monoclinic hafnium oxide (P21/c, monoclinic), O self-interstitial neighboring an O self-interstitial, charge +2, atom: Hf with 8 O at 2.05 to 2.29 Å, 2.3 Å from the defect
functional: PBEsol ΔSCF on r2SCAN geometries
remark: such values missed their lab check, which had only other elements; the frozen core may make Hf's shifts 10 to 20% too large
core-level Hf 4f binding-energy shift (relative to the perfect crystal): 0.67 eV

m-HfO2(001) on a-SiO2, Hf atom (bonded to 6 O at 2.04 to 2.29 Å; 2.2 Å from the defect's centre; 1.4 Å into the monoclinic HfO2 from the interface) at an O vacancy (charge +1; spin moment 1 μB; 1.5 Å into the monoclinic HfO2 from the interface) in a stack
functional: r2SCAN ΔSCF on HSE06 geometries
remark: atoms' shifts narrowly missed their lab check; one small model of the interface; the mean of any spin-split line; the frozen core made Hf's shifts 21% too large in test molecules
core-level Hf 4f binding-energy shift (relative to the same atom without the defect): 0.03 eV

TiN(001)/m-HfO2(010)/TiN(001) stack with 3.7 extra O atoms per nm², Hf atom (bonded to 5 O at 1.94 to 2.27 Å and 1 F at 2.20 Å; bonded to the added F; 3.0 Å into the monoclinic HfO2(010) from the electrode's outer plane) at F on O's site (2.0 Å into the monoclinic HfO2(010) from the electrode's outer plane) in a stack
functional: r2SCAN ΔSCF
remark: atoms' shifts narrowly missed their lab check; one small model of the interface; a final state screened by an electron from the metal, up to 1 eV under the poorly screened one; the shift's zero is unsure by a few tenths of an eV; the frozen core made Hf's shifts 21% too large in test molecules
core-level Hf 4f binding-energy shift (relative to the mean line 3 to 5.5 Å from the metal in the monoclinic HfO2(010) without the defect): -0.02 eV

monoclinic HZO (HfZrO4) (Pc, monoclinic), Mg-on-Hf substitution neighboring a F-on-O substitution, polar orthorhombic phase, Hf and Zr in alternate (001) planes, charge -1, on the O site with 2 Hf at 2.04 to 2.13 Å and 1 Zr at 2.17 Å, atom: Hf with 6 O at 2.02 to 2.23 Å and 1 F at 2.25 Å, 2.3 Å from the defect
functional: r2SCAN ΔSCF
remark: such values missed their lab check, which had only other elements; the frozen core may make Hf's shifts 10 to 20% too large
core-level Hf 4f binding-energy shift (relative to the perfect crystal): 0.09 eV
initial-state part of the Hf 4f shift (relative to the perfect crystal): 0.06 eV
final-state (screening) part of the Hf 4f shift (relative to the perfect crystal): 0.03 eV